Computed values

We ran r2SCAN+rVV10 on Se$_5$S (space group C2, #5) and found that its theoretical density is 4.46 g cm⁻³, its energy relative to competing phases is 11 meV per atom and its atomisation energy per atom is 2.75 eV/atom.
When MgPd$_4$ (space group I4/m, #87) is calculated with DFT-r2SCAN, the theoretical density is 9.87 g cm⁻³, the energy relative to competing phases is 1 meV per atom, the atomisation energy per atom is 4.01 eV/atom and the N(E$_F$) is 0.99 per eV per atom.
When KPt3Ga2 (space group P6/mmm) is calculated with DFT-r2SCAN, the theoretical density is 11.51 g cm⁻³, the energy relative to competing phases is -45 meV per atom, the atomisation energy per atom is 4.56 eV/atom and the N(E$_F$) is 0.33 per eV per atom.
We ran DFT-r2SCAN on Hf$_5$Ge$_2$N$_4$ (space group R-3m, #166) and found that its theoretical density is 12.10 g cm⁻³, its atomisation energy per atom is 6.75 eV/atom and its N(E$_F$) is 0.204 per eV per atom.
We ran r2SCAN+rVV10 on thallium(I) orthovanadate (Tl$_3$VO$_4$) (space group Imm2, #44) and found that its theoretical density is 7.99 g cm⁻³, its energy relative to competing phases is -32 meV per atom and its atomisation energy per atom is 4.59 eV/atom.
When Ni6Pd5Ge6 (space group Amm2) is calculated with DFT-r2SCAN, the theoretical density is 9.31 g cm⁻³, the energy relative to competing phases is 72 meV per atom, the atomisation energy per atom is 4.56 eV/atom and the N(E$_F$) is 0.27 per eV per atom.
We ran DFT-r2SCAN on Ba$_3$V$_4$O$_{13}$ (space group C2/c, #15) and found that its theoretical density is 4.05 g cm⁻³, its energy relative to competing phases is 2 meV per atom and its atomisation energy per atom is 6.04 eV/atom.
When TbTa$_3$O$_9$ (space group C2/m, #12) is calculated with DFT-HSE06, the theoretical density is 7.85 g cm⁻³ and the energy relative to competing phases is 47 meV per atom.
We ran DFT-r2SCAN on ScVC (space group C2/m, #12) and found that its theoretical density is 4.35 g cm⁻³, its energy relative to competing phases is 98 meV per atom, its atomisation energy per atom is 5.92 eV/atom and its N(E$_F$) is 0.64 per eV per atom.
When K$_2$Nb$_5$O$_8$ (space group P4/mmm, #123) is calculated with DFT-r2SCAN, the theoretical density is 5.41 g cm⁻³, the energy relative to competing phases is 65 meV per atom, the atomisation energy per atom is 6.16 eV/atom and the N(E$_F$) is 0.26 per eV per atom.
We ran DFT-r2SCAN on NaNb8O14 (space group Pbam) and found that its theoretical density is 5.84 g cm⁻³, its energy relative to competing phases is 24 meV per atom, its atomisation energy per atom is 6.66 eV/atom and its N(E$_F$) is 0.17 per eV per atom.
When LaCo$_2$Ge$_2$ (space group I4/mmm, #139) is calculated with DFT-r2SCAN, the theoretical density is 7.70 g cm⁻³, the energy relative to competing phases is -12 meV per atom, the atomisation energy per atom is 4.77 eV/atom and the N(E$_F$) is 0.64 per eV per atom.
When Ba$_3$HfTi$_2$N$_6$ (space group C2/m, #12) is calculated with DFT-r2SCAN, the theoretical density is 6.42 g cm⁻³, the energy relative to competing phases is 8 meV per atom and the atomisation energy per atom is 5.75 eV/atom.
When Hf$_2$MoC$_3$ (space group C2/m, #12) is calculated with DFT-r2SCAN, the theoretical density is 11.62 g cm⁻³, the energy relative to competing phases is 88 meV per atom, the atomisation energy per atom is 7.57 eV/atom and the N(E$_F$) is 0.32 per eV per atom.
When cupric oxide (CuO) (space group P4$_2$/mmc, #131) is calculated with DFT-r2SCAN, the theoretical density is 6.14 g cm⁻³, the energy relative to competing phases is 9 meV per atom and the atomisation energy per atom is 4.13 eV/atom. When CuO (C2/c) is measured, the cohesive energy is 744.8 kJ/mol (298 K). When CuO (monoclinic, C2/c) is measured, the density is 6.4 g/cm³ (298 K).
We ran r2SCANh on LiMg5Nb5O17(SO4) (space group Cc) and found that its theoretical density is 3.70 g cm⁻³ and its energy relative to competing phases is 95 meV per atom.
When MoPo$_2$O$_7$ (space group Pmn2$_1$, #31) is calculated with r2SCAN+rVV10, the theoretical density is 6.67 g cm⁻³, the energy relative to competing phases is 30 meV per atom and the atomisation energy per atom is 4.59 eV/atom.
We ran DFT-r2SCAN on Hf$_3$Au$_4$Sn$_4$ (space group Pmn2$_1$, #31) and found that its theoretical density is 12.07 g cm⁻³, its atomisation energy per atom is 4.50 eV/atom and its N(E$_F$) is 0.16 per eV per atom.
When lithium hafnium chloride (Li$_2$HfCl$_6$) (space group R-3, #148) is calculated with r2SCAN+D4, the theoretical density is 3.29 g cm⁻³ and the energy relative to competing phases is -31 meV per atom.
When Cu$_6$As (space group P6$_3$/m, #176) is calculated with DFT-r2SCAN, the theoretical density is 8.88 g cm⁻³, the energy relative to competing phases is 46 meV per atom, the atomisation energy per atom is 3.70 eV/atom and the N(E$_F$) is 0.30 per eV per atom. In experiments on Cu6As (algodonite, P63/mmc), the density is 8.38 g/cm³ (specific gravity).
When WB2S4 (space group P-6) is calculated with r2SCAN+rVV10, the theoretical density is 4.89 g cm⁻³, the energy relative to competing phases is 30 meV per atom and the atomisation energy per atom is 5.40 eV/atom.
We ran DFT-PBEsol on Ce$_3$Ru$_2$ZnN (space group Fd-3m, #227) and found that its theoretical density is 9.48 g cm⁻³, its energy relative to competing phases is 141 meV per atom and its N(E$_F$) is 1.04 per eV per atom.
We ran DFT-r2SCAN on CaNb2Ir2 (space group I4/mmm) and found that its theoretical density is 9.84 g cm⁻³, its energy relative to competing phases is -8 meV per atom, its atomisation energy per atom is 6.39 eV/atom and its N(E$_F$) is 0.53 per eV per atom.
When Ba$_7$CuFe$_8$As$_{16}$O$_{44}$ (space group Pm, #6) is calculated with DFT-HSE06, the theoretical density is 4.57 g cm⁻³ and the energy relative to competing phases is 12 meV per atom.
When Cu$_{11}$Mg$_2$BeInSn$_5$Te$_{20}$ (space group I-4, #82) is calculated with DFT-r2SCAN, the theoretical density is 5.74 g cm⁻³, the energy relative to competing phases is 25 meV per atom, the atomisation energy per atom is 3.13 eV/atom and the N(E$_F$) is 0.06 per eV per atom.
We ran r2SCAN+rVV10 on RbSiH$_2$F$_3$ (space group R3m, #160) and found that its theoretical density is 2.42 g cm⁻³, its energy relative to competing phases is 43 meV per atom and its atomisation energy per atom is 4.04 eV/atom.
When gallium(II) sulfide (GaS) (space group R3m, #160) is calculated with DFT-r2SCAN, the theoretical density is 3.75 g cm⁻³ and the atomisation energy per atom is 3.67 eV/atom. In the lab, GaS (P63/mmc) shows a density of 3.8 g/cm³.
We ran DFT-r2SCAN on ScNb3O6 (space group R-3) and found that its theoretical density is 5.10 g cm⁻³, its energy relative to competing phases is 72 meV per atom and its atomisation energy per atom is 6.91 eV/atom.
When Sc2HTe (space group P4/nmm) is calculated with r2SCAN+rVV10, the theoretical density is 4.75 g cm⁻³, the energy relative to competing phases is 153 meV per atom, the atomisation energy per atom is 4.15 eV/atom and the N(E$_F$) is 0.58 per eV per atom.
When KNaLaTaO5 (space group P4/nmm) is calculated with DFT-r2SCAN, the theoretical density is 5.52 g cm⁻³, the energy relative to competing phases is -21 meV per atom and the atomisation energy per atom is 6.09 eV/atom.
When Ca$_2$YAgHg$_2$O$_6$ (space group P2$_1$/m, #11) is calculated with DFT-r2SCAN, the theoretical density is 6.30 g cm⁻³, the energy relative to competing phases is 16 meV per atom and the atomisation energy per atom is 4.52 eV/atom.
We ran DFT-r2SCAN on aluminum phosphide (AlP) (space group Pbca, #61) and found that its theoretical density is 2.24 g cm⁻³, its energy relative to competing phases is 77 meV per atom and its atomisation energy per atom is 4.17 eV/atom. Measurements on AlP (F-43m) find a cohesive energy of 4.21 eV per atom (atomisation enthalpy). Measurements on AlP (sphalerite, F-43m) find a density of 2.36 g/cm³ (X-ray density).